Computed values

We ran optB88-vdW//r²SCAN+rVV10 on bis(cyclopentadienyl)dimethylhafnium adsorbed on a full inhibitor layer of aniline (bound by aniline → C6H6N* + ½ H2; 2.0 per nm²) on W (110), bare (1.48 nm² cell) (remark: not checked against measurements) and found that its molecular adsorption energy (negative if bound) is -1.02 eV.
When C$_{2}$H$_{6}$(ads) → C$_{2}$H$_{5}$(ads) + H(ads) on Al-terminated RuAl(100) is calculated with harmonic transition-state theory on rev-vdW-DF2 (remark: this method missed its lab check on barriers), the log10 of the forward rate constant in s⁻¹ (200 °C) is -2.4, the log10 of the forward rate constant in s⁻¹ (300 °C) is -0.1, the log10 of the forward rate constant in s⁻¹ (400 °C) is 1.5, the log10 of the backward rate constant in s⁻¹ (300 °C, per site at unit coverages) is 1.0 and the log10 of the reaction probability per collision from the gas (300 °C) is -12.2.
When slip by 1/3[-12-10] on (10-10) in InP in P63mc (between atomic planes 1.20 Å apart, between its closer planes) is calculated with r2SCAN (remark: not checked against measurements), the unstable stacking fault energy (relaxed only along the normal) is 1640 mJ/m², the fraction of the slip at the energy's maximum (relaxed only along the normal) is 0.5 and the greatest restoring stress (relaxed only along the normal) is 18.49 GPa.
When a Zn atom (bonded to 5 O; 3.41 Å from the defect) at an O vacancy (charge +2; the missing O was bonded to 2 In and 2 Ga; nearest metals Ga at 2.3 Å, In at 2.3 Å, Ga at 2.6 Å, In at 2.6 Å and In at 3.4 Å) in In-Ga-Zn oxide (amorphous, 4:2:3 metal atomic ratio) is calculated with r2SCAN (remark: not checked against measurements; a learned potential made the glass; without the cell's charged background, about 0.2 eV higher per unit of positive charge; with the core hole its sign may differ), the initial-state Zn 1s binding-energy shift (relative to its element's mean in the defect-free film) is -0.52 eV and the initial-state Zn 1s binding-energy shift (relative to the same atom without the defect) is 0.01 eV.